1. surface reaction CCHC_ads → CHC_ads + C_ads over Ru(10-15): r²SCAN+rVV10//rev-vdW-DF2 (remark: not checked against measurements) reaction energy (each species adsorbed separately) -0.82 eV
2. clean Mo(110) surface, reaction MoOCl4 → MoOCl3* + Cl*, 1.12 nm² supercell: optB88-vdW//r²SCAN+rVV10 (remark: not checked against measurements) reaction energy (from the separated reactants to the adsorbed products) -6.42 eV
3. F-terminated Si(111) with one F per top-layer Si atom, etch step (*Si)3SiF + ClF(g) → (*Si)2SiF2 + *SiCl (ClF breaking the Si-Si back bond), 1.15 nm² surface cell: ωB97M-V//r²SCAN+rVV10 (remark: not checked against measurements; a ligand bridges two atoms, which the equation doesn't show; other bonds change too) reaction energy (from the separated reactants to the product) -2.50 eV
4. reaction TiHCpCl2* + H* → TiCpCl2* + H2* on Al-terminated γ-TiAl(110): rev-vdW-DF2 (remark: this method puts whole depositions too far uphill) reaction energy (each species adsorbed separately) 0.83 eV
5. the reaction CH3CNHCH3* → CH3CNHCH2* + H* on Rh(111): optB88-vdW//rev-vdW-DF2 (remark: not checked against measurements) reaction energy (each species adsorbed separately) 0.10 eV
6. non-crystalline SiO2 with 4.1 surface OH groups per square nanometer, reaction O-H* + RuCp2 → O-Ru(C5H5)* + CpH (RuCp2 = bis(cyclopentadienyl)ruthenium) at a full inhibitor layer of acetic acid (bound by AcOH + OH* → C2H3O2* + H2O; 3.4 per nm²), 1.45 nm² supercell: ωB97M-V//r²SCAN+rVV10 (remark: not checked against measurements; one patch of a glass that a learned potential made; the slab has a lower form) reaction energy (from the separated reactants to the adsorbed products) 1.85 eV
7. bare W(110), reaction HfCl4 → HfCl3* + Cl* at a full inhibitor layer of butylphosphonic acid (bound by BuPO3H2 → PC4H10O3* + ½ H2; 5.4 per nm²), 1.48 nm² cell: optB88-vdW//r²SCAN+rVV10 (remark: not checked against measurements; includes a rearrangement of the surface; the inhibitors move aside, over an unknown barrier) reaction energy (from the separated reactants to the adsorbed products) -0.27 eV